We ran transition-state theory on r2SCAN+rVV10 on the reaction O-H* + Ru(tmm)(CO)3 → O-Ru(CO)3(tmm·H)* (Ru(tmm)(CO)3 = tricarbonyl(trimethylenemethane)ruthenium) at a full inhibitor layer of butyltrihydroxysilane (bound by Si(nBu)(OH)3 → SiC4H11O3* + H*; 2.8 per nm²), less one molecule per cell, on methylated a-SiO2 slab modeling SiOCH, bearing 2.8 Si-CH3 groups and 1.4 OH groups per nm² (1.45 nm² cell, gas at 10 Pa) (remark: not checked against measurements; a higher saddle may lie on the way; a surface atom is drawn up, over an unknown barrier; an unconfirmed saddle; one patch of a glass that a learned potential made; the slab may have a lower form; with estimated vibrations) and found that its Arrhenius activation energy at 250 °C, relative to the adsorbed state is 1.76 eV, its log₁₀ of the Arrhenius prefactor for the surface reaction starting from the adsorbed state, in s⁻¹, at 250 °C is 13.1, its log10 k_fwd (k_fwd in s⁻¹, adsorbed reactant) at 250 °C is -3.9, its log10 kr (reverse reaction, kr in s⁻¹) at 250 °C is 1.7 and its log10 of the one-way (forward) rate per site in s⁻¹ at 250 °C, with no reverse reaction is -10.5.